- HfNI/SnS bilayer: r²SCAN+rVV10 interfacial binding energy (E_b) 16.5 meV Å⁻², interfacial distance 3.60 Å, interfacial dipole shift -0.147 eV